Formula & Case & Theory & Remark & ⁶⁷Zn C_Q [MHz] & Asymmetry parameter of the nuclear quadrupole interaction \\
\hline
amorphous InGaZnO4 & Zn atom (bonded to 5 O; 3.91 Å from the defect) at an O vacancy holding two H (charge 0; as two H on metals; the missing O was bonded to 3 In and 1 Ga; nearest metals Ga at 1.7 Å, In at 2.1 Å, In at 2.3 Å, In at 2.6 Å and Zn at 3.4 Å) & DFT (r2SCAN) & such values missed their lab check; a learned potential made the glass & 13.4 & 0.70 \\